Calculated properties

Compound	Space group	Method	Bulk modulus B<sub>0</sub> [GPa]
Cl1 N3 Pb1	P21/m	PBEsol	47
ZrTiPt2Si2	R3m	PBEsol	173